compound; symmetry; system; experiment; theory; remark; result
Tl₄SI₂; Pbam, orthorhombic; (110) surface plane; -; r²SCAN+rVV10; -; γ_surf 0.23 J m-2
TbMg2; P63/mmc; (10-13) surface; -; r²SCAN; -; γ_surf 0.99 J m-2
ZrTi₃As₄; P3m1, trigonal; -; -; r²SCAN; -; "theoretical density 6.14 g cm⁻³; E_hull (compound itself excluded from the hull) 9 meV atom⁻¹; cohesive energy 5.02 eV/atom; N(E_F) 0.44 per eV per atom"
FeAsO₃; Pnma, orthorhombic; -; -; r²SCAN+U; -; "maximum magnetic moment on an individual atom 3.97 Bohr magnetons; J_s 0.00 T; FM stabilisation energy against the most favourable competing order -106 meV per magnetic atom"
norrishite (KLiMn₂Si₄O₁₂); -; -; -; r²SCAN+U; -; calculated band gap 2.72 eV
Ni₃PtSi₄; P2₁/m, monoclinic; (210) surface plane, nonmagnetic calculation; -; r²SCAN; -; γ_surf 1.74 J m-2
BiInO2; P63/mmc; -; -; G0W0 from HSE06 with spin-orbit coupling; -; "signed inversion gap at the G0W0 level (negative when bands are inverted) 0.59 eV; classification margin from one-shot GW 0.59 eV"
SrCaMgAs₂; Cmc2₁, orthorhombic; (001) surface plane; -; r²SCAN+rVV10; may be polar; γ_surf 0.84 J m-2
AgMg₂InSe₄; Cm, monoclinic; -; -; r²SCAN+rVV10; -; E_form -0.95 eV/atom
CuAl2-type Fe₂B; -; (332) surface plane; Fe2B (I4/mcm): work function 3.3 eV; r²SCAN; -; E_vac − E_F 4.62 eV
CdAlSbS; R3m, rhombohedral; -; -; r²SCAN; -; high-frequency dielectric constant ε_∞ (r2SCAN) 7.62
Na2S; P63/mmc; (0001) surface; -; r²SCAN; -; γ_surf 0.31 J m-2
La₂C₂F; C2/c, monoclinic; -; -; r²SCAN+rVV10; -; K_0 54 GPa
Na₂SnF₆; P4₂/mnm, tetragonal; -; -; r²SCAN; -; K_0 41 GPa
NiPt2; Pnma; -; -; r²SCAN; -; E_form -0.10 eV/atom
AlVO3; R3c; -; -; r²SCAN+U; -; cell volume per atom 9.3 A^3/atom
Cu₄MnS₄; P4̄3m, cubic; -; -; r²SCAN; -; "maximum magnetic moment on an individual atom 3.75 Bohr magnetons; J_s 0.23 T; absolute DOS spin polarization at E_F 89 %; FM stabilisation energy against the most favourable competing order 13 meV per magnetic atom"
CaMnC; P4/nmm, tetragonal; -; -; r²SCAN+rVV10; -; "maximum magnetic moment on an individual atom 1.86 Bohr magnetons; J_s 0.00 T; absolute DOS spin polarization at E_F 0.00 %; FM stabilisation energy against the most favourable competing order -14 meV per magnetic atom"
D03 Fe₃Ga; -; (311) surface plane; -; GGA-PBEsol; -; γ_surf 2.37 J m-2
ScCu₂As₂; P3̄m1, trigonal; -; -; r²SCAN; -; first-step mass gain due to S uptake 14.9 %
Mo₂SeS₃; P3m1, trigonal; (101̄5) surface plane; -; r²SCAN+rVV10; may be polar; γ_surf 1.19 J m-2
SrMg₂Sb₂; P3̄m1, trigonal; (101̄2) surface plane; -; r²SCAN; -; γ_surf 0.62 J m-2
PdThS₂; P3m1, trigonal; -; -; rev-vdW-DF2; -; net spin moment 0.00 Bohr magnetons per atom
Ti9O2N4; P-3c1; -; -; PBEsol+DMFT at 600 K; -; magnetic-ion PDOS normalized to the total DOS at the poorer DMFT gap edge (0 when the gap is absent or determined by a wide band) 0.00 %
Cs₂WS₄; Pnma, orthorhombic; (210) surface plane; -; r²SCAN+rVV10; -; γ_surf 0.25 J m-2
Rb2GeTe4; P21/c; -; -; HSEsol; -; E_form -0.63 eV/atom
Ta₂MoTc; Fm3̄m, cubic; -; -; r²SCAN; -; E_form -0.39 eV/atom
CsY₂CuSe₄; Cmcm, orthorhombic; -; -; HSE; -; calculated band gap 1.79 eV
double perovskite Ca₂ScNbO₆; -; -; -; r²SCAN; -; cell volume per atom 12.2 A^3/atom
V₃Ga₂C; P4₁32, cubic; -; -; r²SCAN; -; net spin moment 0.00 Bohr magnetons per atom
Mo₃B₂; P4/mbm, tetragonal; -; -; r²SCAN; -; cell volume per atom 11.4 A^3/atom
Ba₅Hg; C2/m, monoclinic; -; -; r²SCAN; -; "elastic shear modulus 7 GPa; E 16 GPa"